Calculated properties

SrBeSi [P-6m2, no. 187]
functional: r2SCAN meta-GGA
ρ(300 K): 53.2 μΩ·cm

HfTiB4 [P6/mmm, no. 191]
functional: GGA-PBEsol
ρ(300 K): 5.8 μΩ·cm

La2PI2 [P-3m1, no. 164]
functional: r2SCAN meta-GGA
ρ(300 K): 55.0 μΩ·cm

Sc3Rh2Ir [P-3m1, no. 164]
functional: r2SCAN meta-GGA
ρ(300 K): 4.1 μΩ·cm

Th2AsS [P63/mmc]
functional: r2SCAN meta-GGA
ρ(300 K): 28.6 μΩ·cm

Sc2Mg2Cd3Zn [P-4m2, no. 115]
functional: r2SCAN meta-GGA
ρ(300 K): 11.9 μΩ·cm

LaIr2GeSi [I4mm, no. 107]
functional: r2SCAN meta-GGA
ρ(300 K): 17.4 μΩ·cm

TiP-type HfAs
functional: GGA-PBEsol
ρ(300 K): 31.2 μΩ·cm

CaRuBH [P4/nmm]
functional: GGA-PBEsol
ρ(300 K): 56.3 μΩ·cm

Pt2TeSe [R3m, no. 160]
functional: r2SCAN meta-GGA
ρ(300 K): 16.2 μΩ·cm

Li3PdSi [R3m, no. 160]
functional: GGA-PBEsol
ρ(300 K): 13.2 μΩ·cm

LiThH4 [P4/mmm, no. 123]
functional: GGA-PBEsol
ρ(300 K): 33.3 μΩ·cm

BaPd2Sn [P6_3/mmc, no. 194]
functional: GGA-PBEsol
ρ(300 K): 16.3 μΩ·cm

NiRu2Be2Ge [P-3m1, no. 164]
functional: r2SCAN meta-GGA
ρ(300 K): 10.3 μΩ·cm

tin monophosphide [I4mm, no. 107]
functional: r2SCAN meta-GGA
ρ(300 K): 8.6 μΩ·cm

PdCuZn [Cmmm, no. 65]
functional: GGA-PBEsol
ρ(300 K): 4.5 μΩ·cm

LaCuSb2 [P4/nmm, no. 129]
functional: GGA-PBEsol
ρ(300 K): 28.2 μΩ·cm

LaCoGe3 [I4mm, no. 107]
functional: r2SCAN meta-GGA
ρ(300 K): 26.4 μΩ·cm

ScMgPdAl [F-43m, no. 216]
functional: r2SCAN meta-GGA
ρ(300 K): 33.6 μΩ·cm

NbGa2Al [I-4m2, no. 119]
functional: GGA-PBEsol
ρ(300 K): 20.8 μΩ·cm

NiGa [P6/mmm, no. 191]
functional: GGA-PBEsol
ρ(300 K): 7.0 μΩ·cm

Ti7C [P3m1, no. 156]
functional: GGA-PBEsol
ρ(300 K): 73.0 μΩ·cm

BaCoRuSb2 [I-4m2, no. 119]
functional: GGA-PBEsol
ρ(300 K): 49.7 μΩ·cm

titanium monosilicide [Cmcm, no. 63]
functional: GGA-PBEsol
ρ(300 K): 15.2 μΩ·cm
lab value: TiSi (orthorhombic, Pnma): resistivity 63 μΩ cm